Simulation summary

one zirconium atom on an unsupported 1T-ZrS2 monolayer with two sulfur vacancies, one on each side, at the closest possible distance; r2SCAN+rVV10 (remark: this method missed its lab check; the empty opening is metastable); binding energy (at its deepest site, against the free atom, positive if bound) 6.15 eV; energy relative to the free atom (at the transition state for passing through) -3.81 eV; energy relative to bulk Zr (at its deepest site) -0.19 eV; energy relative to bulk Zr (at the transition state for passing through) 2.15 eV; energy relative to an adatom on the pristine sheet (at its deepest site) -0.75 eV; energy relative to an adatom on the pristine sheet (at the transition state for passing through) 1.59 eV
Mo (Im-3m), substitutional Cl-Cl pair on Mo sites, 108-site supercell, 2.78 Å apart on lattice sites 2.73 Å apart, no shared host neighbours; PBEsol on rescaled r2SCAN geometries (remark: the same calculation in r2SCAN missed its lab check on indium's pairs in Cu and Ag); binding energy (positive if they attract) 0.778 eV
single Ga atom on free-standing monolayer 1H-MoTe2 with one Te of the top layer substituted by O; rev-vdW-DF2 on r2SCAN+rVV10 geometries (remark: the same calculation in r2SCAN+rVV10 missed its lab check); binding energy (at its deepest site, against the free atom, positive if bound) 1.96 eV; energy relative to the free atom (at the transition state for passing through) 0.77 eV; energy relative to an adatom on the pristine sheet (at its deepest site) -0.72 eV; energy relative to an adatom on the pristine sheet (at the transition state for passing through) 2.01 eV
NiSi (Pnma), off-center C_Ni paired with off-center N_Ni, MnP structure, 96-atom host supercell; RPBE on rescaled r2SCAN geometries (remark: not checked against measurements; may include binding to the vacancies beside the guests; the two sharing one site, which wasn't tried, may be lower; the interaction reaches far, so further shells and periodic images may matter); binding energy (of the most stable configuration found, positive if they attract) 1.149 eV
Cu (Fm-3m), substitutional-interstitial Mn-B pair (Mn on the Cu site), 108-site cell, d_pair = 4.07 Å, 1 host neighbor in common, CN(B–Cu) = 6; r2SCAN meta-GGA (remark: not checked against measurements; the lone B has another site of nearly the same energy); binding energy (positive if they attract) -0.009 eV
one Se atom on free-standing monolayer h-BN with a four-atom hole (one N and its three neighbours) whose 6 rim atoms are replaced by O; rev-vdW-DF2 on r2SCAN+rVV10 geometries (remark: barely checked against measurements; a site away from the opening is lower); binding energy (at its deepest site, against the free atom, positive if bound) 0.27 eV; energy relative to an adatom on the pristine sheet (at its deepest site) 0.40 eV
RuAl (Pm-3m), substitutional-interstitial Si-O pair (Si on the Al site), CsCl structure, 108-atom host supercell; r2SCAN meta-GGA (remark: not checked against measurements); binding energy (of the most stable configuration found, positive if they attract) 0.001 eV
one Al adatom on freestanding perfect 1H-WSe2 monolayer with the in-plane lattice expanded by 4% biaxially; r2SCAN+rVV10 (remark: this method missed its lab check; at its deepest site the atom has taken the place of one W, which it pushed off); binding energy (at its deepest site, against the free atom, positive if bound) 1.71 eV; energy relative to bulk Al (at its deepest site) 2.02 eV
Ir (Fm-3m), Si-O pair (Si on Ir's site and O off-centre on a vacant Ir site), 108-site supercell, 4.53 Å apart, on lattice sites 3.85 Å apart, sharing no host neighbours, O beside 3 Ir; RPBE on rescaled r2SCAN geometries (remark: the same calculation in r2SCAN missed its lab check on indium's pairs in Cu and Ag; may include binding to the vacancy beside O; the interaction reaches far, so further shells and periodic images may matter); binding energy (positive if they attract) -0.105 eV
one Zr atom on free-standing monolayer 1H-WS2 with two neighbouring empty S columns; HSE06+rVV10 on r2SCAN+rVV10 geometries (remark: the same calculation in r2SCAN+rVV10 missed its lab check; a lower state that displaces an atom of the sheet isn't counted); binding energy (at its deepest site, against the free atom, positive if bound) 6.90 eV; energy relative to an adatom on the pristine sheet (at its deepest site) -4.55 eV
one H atom on free-standing monolayer 1H-MoS2 with O in place of one S of the upper face; r2SCAN+rVV10 (remark: barely checked against measurements); binding energy (at its deepest site, against the free atom, positive if bound) 1.35 eV; energy relative to ½ H2 (at its deepest site) 0.98 eV; energy relative to an adatom on the pristine sheet (at its deepest site) -0.59 eV
Co (Fm-3m), Ti-Ti pair (Ti on Co's site), 108-site supercell, 3.44 Å apart, on lattice sites 3.51 Å apart, sharing 4 host neighbours, parallel moments; RPBE on rescaled r2SCAN geometries (remark: the same calculation in r2SCAN missed its lab check on indium's pairs in Cu and Ag); binding energy (positive if they attract) 0.064 eV
one Nb atom on free-standing monolayer 1H-WS2 with two neighbouring S vacancies in the upper face; RPBE on r2SCAN+rVV10 geometries (remark: the same calculation in r2SCAN+rVV10 missed its lab check); binding energy (at its deepest site, against the free atom, positive if bound) 5.17 eV; energy relative to the free atom (at the transition state for passing through) -1.15 eV; energy relative to an adatom on the pristine sheet (at its deepest site) -3.57 eV; energy relative to an adatom on the pristine sheet (at the transition state for passing through) 0.45 eV
Ru (P63/mmc), substitutional Si-Si pair on Ru sites, separated by 3.82 Å, their lattice sites by 3.79 Å, 4 host atoms adjacent to both, 96-site supercell; r2SCAN meta-GGA (remark: this method missed its lab check on indium's pairs in Cu and Ag; the interaction reaches far, so further shells and periodic images may matter); binding energy (positive if they attract) 0.006 eV
one Zr atom on a free-standing GaSe monolayer missing one Se atom from its upper face; HSE06+rVV10 on r2SCAN+rVV10 geometries (remark: the same calculation in r2SCAN+rVV10 missed its lab check; a lower state that displaces an atom of the sheet isn't counted); binding energy (at its deepest site, against the free atom, positive if bound) 5.69 eV; energy relative to an adatom on the pristine sheet (at its deepest site) -0.90 eV
single Mo atom on freestanding pristine monolayer PtSe2 in the 1T phase; HSE06+rVV10 on r2SCAN+rVV10 geometries (remark: the same calculation in r2SCAN+rVV10 missed its lab check; may not be converged; at its deepest site the atom has taken the place of one Pt, which it pushed off); binding energy (at its deepest site, against the free atom, positive if bound) 3.55 eV
NiAl (Pm-3m), off-center F_Ni paired with off-center O_Ni, CsCl structure type, 108-site cell, pair separation 2.57 Å (site separation 2.86 Å), no common host neighbour, F with 4 Al neighbours, O with 4 Al and 1 Ni neighbours; r2SCAN meta-GGA (remark: not checked against measurements; may include binding to the vacancies beside the guests; the interaction reaches far, so further shells and periodic images may matter); binding energy (positive if they attract) 1.189 eV
single V atom on freestanding pristine monolayer PtSe2 in the 1T phase; HSE06+rVV10 on r2SCAN+rVV10 geometries (remark: the same calculation in r2SCAN+rVV10 missed its lab check; at its deepest site the atom has taken the place of one Pt, which it pushed off); binding energy (at its deepest site, against the free atom, positive if bound) 3.79 eV
one C atom on free-standing graphene with a Stone-Wales defect; HSE06-D3(BJ) on r2SCAN+rVV10 geometries (remark: barely checked against measurements); binding energy (at its deepest site, against the free atom, positive if bound) 6.45 eV
one Pb atom on a free-standing GaS monolayer missing one S atom from its upper face; HSE06+rVV10 on r2SCAN+rVV10 geometries (remark: the same calculation in r2SCAN+rVV10 missed its lab check); binding energy (at its deepest site, against the free atom, positive if bound) 2.52 eV; energy relative to the free atom (at the transition state for passing through) 0.60 eV; energy relative to an adatom on the pristine sheet (at its deepest site) -1.76 eV; energy relative to an adatom on the pristine sheet (at the transition state for passing through) 1.35 eV
Cs single atom on defective free-standing 1H-WS2 monolayer with a seven-atom vacancy (1 W + its 6 S neighbours); r2SCAN+rVV10 (remark: this method missed its lab check; the empty opening is metastable); binding energy (at its deepest site, against the free atom, positive if bound) 3.77 eV; energy relative to the free atom (at the transition state for passing through) -1.90 eV; energy relative to bulk Cs (at its deepest site) -2.99 eV; energy relative to bulk Cs (at the transition state for passing through) -1.12 eV; energy relative to an adatom on the pristine sheet (at its deepest site) -2.08 eV; energy relative to an adatom on the pristine sheet (at the transition state for passing through) -0.20 eV
one In atom on free-standing pristine graphene, at 2% biaxial tension; rev-vdW-DF2 on r2SCAN+rVV10 geometries (remark: the same calculation in r2SCAN+rVV10 missed its lab check; may not be converged); binding energy (at its deepest site, against the free atom, positive if bound) 1.12 eV; energy relative to the free atom (at the transition state for passing through) 10.24 eV
one magnesium atom on an unsupported 1T-SnS2 monolayer with two sulfur vacancies, one on each side, at the closest possible distance; r2SCAN+rVV10 (remark: this method missed its lab check; a lower state that displaces an atom of the sheet isn't counted); binding energy (at its deepest site, against the free atom, positive if bound) 2.48 eV; energy relative to bulk Mg (at its deepest site) -0.67 eV; energy relative to an adatom on the pristine sheet (at its deepest site) -0.14 eV
single Sr atom on free-standing monolayer 1H-MoSe2 with one Se of the top layer substituted by O; HSE06+rVV10 on r2SCAN+rVV10 geometries (remark: the same calculation in r2SCAN+rVV10 missed its lab check); binding energy (at its deepest site, against the free atom, positive if bound) 2.55 eV; energy relative to the free atom (at the transition state for passing through) 2.36 eV; energy relative to an adatom on the pristine sheet (at its deepest site) -1.25 eV; energy relative to an adatom on the pristine sheet (at the transition state for passing through) 3.66 eV
one O atom on free-standing monolayer h-BN with a four-atom hole (one N and its three neighbours) whose 6 rim atoms are replaced by O; RPBE-D3(0) on r2SCAN+rVV10 geometries (remark: barely checked against measurements); binding energy (at its deepest site, against the free atom, positive if bound) 2.01 eV; energy relative to ½ O2 (at its deepest site) 0.87 eV; energy relative to an adatom on the pristine sheet (at its deepest site) -0.41 eV
one Cl atom on free-standing graphene with a divacancy whose 4 rim atoms each carry one H; rev-vdW-DF2 on r2SCAN+rVV10 geometries (remark: barely checked against measurements); binding energy (at its deepest site, against the free atom, positive if bound) 1.45 eV; energy relative to ½ Cl2 (at its deepest site) -0.03 eV; energy relative to an adatom on the pristine sheet (at its deepest site) -0.39 eV
one P atom on free-standing monolayer 1H-MoS2 with O in place of one S of the upper face; r2SCAN+rVV10 (remark: barely checked against measurements; a lower state that displaces an atom of the sheet isn't counted); binding energy (at its deepest site, against the free atom, positive if bound) 0.89 eV; energy relative to an adatom on the pristine sheet (at its deepest site) -0.10 eV
one Cd atom on free-standing monolayer 1T-TiS2 with two S vacancies, one in each face and as close as they can be; r2SCAN+rVV10 (remark: this method missed its lab check; the empty opening is metastable); binding energy (at its deepest site, against the free atom, positive if bound) 1.12 eV; energy relative to the free atom (at the transition state for passing through) 0.73 eV; energy relative to bulk Cd (at its deepest site) 0.20 eV; energy relative to bulk Cd (at the transition state for passing through) 2.05 eV; energy relative to an adatom on the pristine sheet (at its deepest site) -0.47 eV; energy relative to an adatom on the pristine sheet (at the transition state for passing through) 1.38 eV
one O atom on free-standing graphene with a single C vacancy whose 3 rim atoms are replaced by N; r2SCAN+rVV10 (remark: barely checked against measurements); binding energy (at its deepest site, against the free atom, positive if bound) 2.89 eV; energy relative to ½ O2 (at its deepest site) -0.08 eV; energy relative to an adatom on the pristine sheet (at its deepest site) -1.09 eV
Al (Fm-3m), substitutional-interstitial Ru-H pair (Ru on the Al site), 108-site supercell, pair distance 1.72 Å, no shared host neighbors, H coordinated to 3 Al; RPBE on rescaled r2SCAN geometries (remark: not checked against measurements); binding energy (positive if they attract) -0.028 eV
single W atom on freestanding pristine monolayer PtS2 in the 1T phase; RPBE on r2SCAN+rVV10 geometries (remark: the same calculation in r2SCAN+rVV10 missed its lab check; may not be converged; at its deepest site the atom has taken the place of one Pt, which it pushed off); binding energy (at its deepest site, against the free atom, positive if bound) 5.47 eV
one Nb atom on free-standing monolayer 1H-MoSe2 with one Se vacancy in the upper face; r2SCAN+rVV10 (remark: this method missed its lab check); binding energy (at its deepest site, against the free atom, positive if bound) 5.56 eV; energy relative to bulk Nb (at its deepest site) 1.20 eV; energy relative to an adatom on the pristine sheet (at its deepest site) -3.37 eV